Q: What does rev-vdW-DF2 give for an ordered monolayer of the phosphonic acid C7H9O3P (R-PO(OH)2 → RPO3H* + H*, R = benzyl, H* on a surface anion) on bare α-Al2O3(0001) (5.11 molecules per nm², 2 per cell) (remark: this kind of calculation missed its lab check; such tilts were far too large; protons moved, so the layer isn't quite the equation's product; the molecules pull a cation off the surface, and may etch it)?
A: The mean tilt of the tails from the surface normal is 41.5 degrees.